Si(100)-(2×1), with one NH2 and one H on each dimer, and every NH2 on the same side of the row, cell's unreacted Si-H bonds (3, held in place) around the step N-H* + SiMe3(NMe2) → N-SiMe3* + HNMe2, 1.2 nm² cell | PBEsol Born charges (remark: not checked against measurements; rough, from few k-points) | total IR absorption intensity of these bonds' stretches in the step's initial state (E-field along the surface normal) 49 km/mol